Calculations on the LiCoO2(0001)/Si2N2O(100) interface with r2SCAN+rVV10 yield a work per unit area to separate the interface into two free surfaces of 0.95 J m⁻² and an interface dipole potential of -2.29 eV.

Calculations on CsTl2TmCl6 [R3] with HSE06 (remark: 4f levels left out) yield a theoretical electronic band gap Eg with SOC included of 4.84 eV and a theoretical minimum vertical band gap in the presence of SOC of 4.97 eV.

With r2SCAN, we obtain for PbMgOsO6 [P312] an electric field gradient (EFG) Vzz at osmium nuclei of 6.20 ×10²¹ V/m², a quadrupole asymmetry parameter for osmium of 0.00, a magnitude of e²qQ/h at the Os site of 129 MHz and an Os NQR frequency ν_NQR (highest line) of 64.5 MHz.

Calculations on the Pt2Si(112)/Pb2ZrTiO6(100) [perovskite (110)] interface with r2SCAN+rVV10 yield an interface dipole potential of 2.35 eV.

Calculations on Cs2RbCu2Br6 [P-1] with r2SCAN+U+rVV10 yield a magnetic moment per atom of 0.00 μB per atom.

Calculations on Ir-193 Mossbauer data on Ti3Ir2Cu [Cmmm] with r2SCAN yield a Mössbauer quadrupole splitting of iridium of -0.22 mm/s, an electric field gradient (EFG) Vzz at iridium nuclei of -1.36 ×10²¹ V/m² and a quadrupole asymmetry parameter for iridium of 0.61.

Calculations on Au-197 Mossbauer data on Sc2AuN [Cmcm] with r2SCAN yield a Mössbauer quadrupole splitting of gold of 2.23 mm/s, an electric field gradient (EFG) Vzz at gold nuclei of 20.7 ×10²¹ V/m² and a quadrupole asymmetry parameter for gold of 0.29.

Calculations on Cr2SnGeO8 [C2/m] with r2SCAN + SOC yield an anisotropy constant K of 0.036 MJ/m³ and an E_MCA of 0.014 meV per magnetic atom.